First-principles data

Sn6O (space group P-31m) was studied in r²SCAN+rVV10, where its near-Fermi-level density of states (DOS, window half-width ≈ 0.2 eV) equals 0.521 states/eV per atom.

Within PBEsol, Pd3Ni5 (space group P2/m) (+2.25% shear strain between [100] and [010]) is found to have a near-Fermi-level density of states (DOS, window half-width ≈ 0.2 eV) of 1.602 states/eV per atom, a near-E_F spin polarization of -75.51 %, a max. atomic spin moment m_s of 0.771 Bohr magnetons, an elastic strain energy of 2.029 meV atom⁻¹ and a shearing stress (τ) of 2.372 GPa.

ScAuSi (space group P-6m2) (-1.5% biaxial strain in the (0001) plane, other dimensions held) was studied in SCAN (remark: doubtful: the average over energy may be far from the value at the Fermi level itself, and can even change the other way), where its near-Fermi-level density of states (DOS, window half-width ≈ 0.2 eV) equals 0.236 states/eV per atom.

Within vdW-DF-cx, TiNb2CN2 (space group I4mm) is found to have a near-Fermi-level density of states (DOS, window half-width ≈ 0.2 eV) of 0.406 states/eV per atom.

LaFe2Si2 (space group I4/mmm) was studied in WC, where its near-Fermi-level density of states (DOS, window half-width ≈ 0.2 eV) equals 0.692 states/eV per atom.

Within PBEsol, CoRh (space group P21/m) (fixed CoFe cell) is found to have a near-Fermi-level density of states (DOS, window half-width ≈ 0.2 eV) of 1.540 states/eV per atom, a near-E_F spin polarization of 16.97 % and a max. atomic spin moment m_s of 1.303 Bohr magnetons.

Within PBE, MoP (space group P-6m2) (+1% biaxial strain in the (0001) plane) is found to have a near-Fermi-level density of states (DOS, window half-width ≈ 0.2 eV) of 0.443 states/eV per atom, a Fermi velocity averaged over the Fermi surface of 5.609 10⁵ m/s, an elastic strain energy of 3.166 meV atom⁻¹ and an average in-plane stress (σ_xx + σ_yy)/2 (tensile > 0) of 3.558 GPa.

Ni2GeSi (space group Pmn21) (uniaxial [010] strain of +2%) was studied in PW91, where its near-Fermi-level density of states (DOS, window half-width ≈ 0.2 eV) equals 0.302 states/eV per atom.

gamma-TiAl (space group P4/mmm) was studied in r2SCAN, where its near-Fermi-level density of states (DOS, window half-width ≈ 0.2 eV) equals 0.781 states/eV per atom, its Fermi velocity averaged over the Fermi surface equals 4.154 10⁵ m/s, its isotropic shear modulus μ (Hill approximation) equals 78.50 GPa, its VRH Young's modulus equals 193.8 GPa, its C11 equals 213.2 GPa and its C12 equals 66.62 GPa. Experiment gives TiAl (γ, P4/mmm) a shear modulus of 70.1 GPa and a Young's modulus of 170 GPa (298 K, approximate).

Within PBE, Heusler MnNi2Si is found to have a near-Fermi-level density of states (DOS, window half-width ≈ 0.2 eV) of 0.687 states/eV per atom, a Fermi velocity averaged over the Fermi surface of 3.939 10⁵ m/s, a near-E_F spin polarization of -28.67 % and a max. atomic spin moment m_s of 3.224 Bohr magnetons.

SrSnBi2 (space group I4/mmm) was studied in r2SCAN, where its near-Fermi-level density of states (DOS, window half-width ≈ 0.2 eV) equals 0.543 states/eV per atom.

Within PBE, Sr2HfRuO6 (space group P4/mmm) (biaxial ε_∥ = -1.6%, (100) plane) (remark: doubtful) is found to have a near-Fermi-level density of states (DOS, window half-width ≈ 0.2 eV) of 0.269 states/eV per atom, a near-E_F spin polarization of -41.38 %, a max. atomic spin moment m_s of 1.351 Bohr magnetons and an elastic strain energy of 7.262 meV atom⁻¹.